We ran PBEsol on the (112̄0) face of Pb₄CdSTe₄ (R3̄m, No. 166) (4.4 Å slab) and found that its surface energy is 0.2 J/m².
When the (100) face of Sr₂ZnPAs (Cmc2₁, No. 36) (4.2 Å slab) is calculated with HSE06 (remark: doubtful: it includes the strain energy of another functional's geometry), the surface energy is 0.8 J/m².
We ran HISS on the (112̄0) face of NiCu₂Al (R3m, No. 160) (7.9 Å slab) (remark: doubtful: it includes the strain energy of another functional's geometry) and found that its surface energy is 1.6 J/m².
We ran EAM (force field) on the (100) surface of Co2PtNi4 (Imm2) (5.1 Å film) and found that its surface energy is 2.3 J/m².
We ran r²SCAN on the (100) face of La₂Au₂Ga (P4/mbm, No. 127) (15.7 Å slab) and found that its surface energy is 1.0 J/m².
We ran rMS-RPBEl on the (0001) face of V₄Mo₃ (R3̄m, No. 166) (18.6 Å slab) (remark: doubtful: it includes the strain energy of another functional's geometry) and found that its surface energy is 3.1 J/m².
When the (001) face of CsAlSe₂ (C2/c, No. 15) (5.5 Å slab) is calculated with HSE06, the surface energy is 0.4 J/m².
When the (100) face of In₂Te (Cmcm, No. 63) (4.3 Å slab) is calculated with r²SCAN, the surface energy is 0.3 J/m².
When the (001) surface of Pd8InGa2 (Immm) (12.1 Å film) is calculated with r2SCAN+SOC (remark: doubtful: it includes the strain energy of another functional's geometry), the surface energy is 1.5 J/m².
When the (100) surface of LaRhAsO (P4/nmm) (8.2 Å film) is calculated with MACE-MPA-0 (machine-learned potential), the surface energy is 0.9 J/m².
We ran BEEF-vdW on the (101) face of Mg₄SnSb (P4/mmm, No. 123) (3.9 Å slab) (remark: doubtful: it includes the strain energy of another functional's geometry) and found that its surface energy is 0.5 J/m².
We ran optB88-vdW on the (11-20) surface of LaIrAs2 (R-3m) (6.1 Å film) (remark: doubtful: it includes the strain energy of another functional's geometry) and found that its surface energy is 1.3 J/m².
When the (111) face of L12 TaRh₃ (17.8 Å slab) is calculated with WC (remark: doubtful: it includes the strain energy of another functional's geometry), the surface energy is 2.7 J/m².
We ran r²SCAN on the (010) face of Rb₂NaMnO₄ (P2₁/m, No. 11) (11.9 Å slab) and found that its surface energy is 0.4 J/m².
When the (001) face of CaMgF₄ (C2/c, No. 15) (7.8 Å slab) is calculated with PBEsol, the surface energy is 0.6 J/m².
We ran MACE-MPA-0 (machine-learned potential) on the (100) face of Co₂ZrGe₂ (I4/mmm, No. 139) (3.8 Å slab) and found that its surface energy is 1.8 J/m².
We ran r²SCAN on the (11-20) surface of AuCu2Sn3 (R-3) (3.6 Å film) and found that its surface energy is 0.6 J/m².
When the (100) face of Cs₂SbOF₅ (I4mm, No. 107) (12.6 Å slab) is calculated with PBEsol+D3(BJ) (remark: doubtful: it includes the strain energy of another functional's geometry), the surface energy is 0.3 J/m².
We ran PBEsol on the (101) face of Ta₄CoP (P4/mcc, No. 124) (5.7 Å slab) and found that its surface energy is 2.8 J/m².
When the (100) face of Sc₅GeSe₅ (C2/m, No. 12) (5.7 Å slab) is calculated with r2SCAN+SOC (remark: doubtful: it includes the strain energy of another functional's geometry), the surface energy is 1.4 J/m².
We ran AM05 on the (112̄0) face of Cd₃HgS₂Te₂ (P3m1, No. 156) (8.7 Å slab) (remark: doubtful: it includes the strain energy of another functional's geometry) and found that its surface energy is 0.2 J/m².
We ran PBEsol on the (100) face of uranic oxide (P2₁2₁2₁, No. 19) (10.4 Å slab) and found that its surface energy is 0.7 J/m².
We ran PBEsol on the (110) face of CaScHf₂N₄ (Imma, No. 74) (9.1 Å slab) and found that its surface energy is 1.3 J/m².
We ran HSE06 on the (110) face of Au₃Ge₂ (P1̄, No. 2) (8.9 Å slab) (remark: doubtful: it includes the strain energy of another functional's geometry) and found that its surface energy is 0.6 J/m².
When the (110) face of Y₂ZnAl (Fm3̄m, No. 225) (12.6 Å slab) is calculated with HSE06 (remark: doubtful: it includes the strain energy of another functional's geometry), the surface energy is 1.2 J/m².
We ran PBEsol on the (100) face of ordered Ga₀.₄Al₀.₆N (C2/m, No. 12) (9.8 Å slab) and found that its surface energy is 1.8 J/m².
We ran PBEsol on the (112̄0) face of ZrHgS₂ (R3̄m, No. 166) (5.4 Å slab) and found that its surface energy is 0.8 J/m².
We ran PET-OMat-S (machine-learned potential) on the (101) face of Rh₂CuAl₃ (P4/mmm, No. 123) (11.2 Å slab) and found that its surface energy is 2.0 J/m².
We ran PBEsol on the (110) face of ScPdIn₂ (C2/m, No. 12) (11.2 Å slab) and found that its surface energy is 1.1 J/m².
When the (100) face of Ag₂InGaTe₄ (I4̄2m, No. 121) (6.3 Å slab) is calculated with r²SCAN, the surface energy is 0.4 J/m².
When the (110) face of BaPdP (I4₁md, No. 109) (12.4 Å slab) is calculated with PBEsol, the surface energy is 0.7 J/m².
We ran rSCAN on the (110) face of CaBiS₂Br (C2/m, No. 12) (7.7 Å slab) (remark: doubtful: it includes the strain energy of another functional's geometry) and found that its surface energy is 0.4 J/m².